{"formula": "Zn2MnBa2As2O2", "sg": "I4/mmm, No. 139", "case": "(001)-plane biaxial strain: -1%", "xc": "r²SCAN+rVV10", "atomic volume [Å3/atom]": 19}
{"formula": "Zn5HgCdSe7", "sg": "R3m, No. 160", "xc": "r²SCAN+D4", "ΔEf [eV per atom]": -0.7}
{"formula": "Cs2NaAt3", "sg": "P-3m1", "xc": "DFT-PBEsol", "atomic volume [Å3/atom]": 50}
{"formula": "Hf3S2Se2Te2", "sg": "C2/m, No. 12", "xc": "HSE06+D3(BJ)", "ΔEf [eV per atom]": -1.4}
{"formula": "TiCdN2", "sg": "R-3m, No. 166", "xc": "DFT (LDA)", "remark": "without LO-TO splitting", "maximum zone-center phonon frequency (no LO-TO splitting) [cm-1]": 628}
{"formula": "SnCa3Se4", "sg": "Cmmm, No. 65", "xc": "TM", "calculated lowest direct bandgap [eV]": 1.907}
{"formula": "Zn2Ni3La", "sg": "Cmmm, No. 65", "xc": "DFT-r2SCAN", "average DOS within approximately ±0.2 eV of the Fermi level [states/eV per atom]": 0.612, "free-carrier plasma energy averaged over all directions [eV]": 4.207, "direction-averaged ρλ [10⁻¹⁶ Ω m²]": 12.02}
{"formula": "RuLa2KO6", "sg": "C2/m, No. 12", "xc": "DFT-HSE06", "remark": "not the ground state", "total magnetic moment per atom [Bohr magnetons per atom]": 0.3}
{"formula": "K6OTe2", "sg": "Fm-3m, No. 225", "xc": "MACE-MPA-0 (machine-learned potential)", "B0 [GPa]": 12}
{"formula": "SnAg2BaS3Se", "sg": "P1, No. 1", "xc": "PBEsol+D3(BJ)", "remark": "doubtful: it includes the strain energy of another functional's geometry", "ΔEf [eV per atom]": -0.8}
{"formula": "ordered Sr0.5Ca0.5AgGa", "sg": "P-3m1, No. 164", "xc": "DFT-r2SCAN", "remark": "without LO-TO splitting", "maximum zone-center phonon frequency (no LO-TO splitting) [cm-1]": 194}
{"formula": "ordered Al1.5Ga0.5CO", "sg": "Fmm2, No. 42", "case": "uniaxial [010] strain of -0.8%", "xc": "DFT-PBEsol", "atomic volume [Å3/atom]": 11}
{"formula": "AlAu2La", "sg": "R-3m, No. 166", "xc": "RPA@r²SCAN", "ΔEf [eV per atom]": -0.7}
{"formula": "CdNa2GeTe2Se2", "sg": "C2, No. 5", "xc": "optPBE-vdW", "directional harmonic mean hole mass ⟨1/mh*⟩⁻¹ [m0]": 1.901}
{"formula": "BiYK2S4", "sg": "P2/m, No. 10", "xc": "DFT (LDA)", "atomic volume [Å3/atom]": 25}
{"formula": "CuAuZnSiSe4", "sg": "I-4", "xc": "DFT-PBEsol", "ΔEf [eV per atom]": -0.3}
{"formula": "ordered Cd0.5Zn0.5S0.75Te0.25", "sg": "P3m1, No. 156", "xc": "MACE-MPA-0 (machine-learned potential)", "Hill shear modulus [GPa]": 13.57, "isotropic Young's modulus in the Voigt–Reuss–Hill (VRH) scheme [GPa]": 37.02, "C11 [GPa]": 60.99, "C12 [GPa]": 35.63, "C13 [GPa]": 31.47, "C33 [GPa]": 94.07}
{"formula": "Ge2STeSe2", "sg": "Cm", "xc": "rev-vdW-DF2", "highest Γ-point phonon frequency of the simulation cell [cm-1]": 361.6, "mixing energy relative to Ge2SSe3 and Ge2STe3 in the Cm structure [meV/atom]": -2.455}
{"formula": "CuNa4I5", "sg": "Immm, No. 71", "xc": "mTASK", "remark": "doubtful", "directional harmonic mean hole mass ⟨1/mh*⟩⁻¹ [m0]": 2.054}
{"formula": "RhIrZrMg", "sg": "F-43m, No. 216", "xc": "DFT-HSE06", "calculated VBM–CBM gap [eV]": 0.0}
{"formula": "Ba2Pd2SiGe5", "sg": "Amm2", "case": "+3.6% shear strain between [010] and [100]", "xc": "DFT-HSE06", "remark": "doubtful", "energy difference ΔE with respect to the unstrained lattice [meV/atom]": 1.702}
{"formula": "Ir5Pt", "sg": "Cmmm", "xc": "SevenNet-0 (machine-learned potential)", "atomic volume [Å3/atom]": 15}
{"formula": "Mn6V3NbTa2", "sg": "Cmmm, No. 65", "xc": "DFT (LDA)", "average DOS within approximately ±0.4 eV of the Fermi level [states/eV per atom]": 0.550}
{"formula": "MoV2Nb", "sg": "C2, No. 5", "xc": "PET-OMAD-S (machine-learned potential)", "atomic volume [Å3/atom]": 15}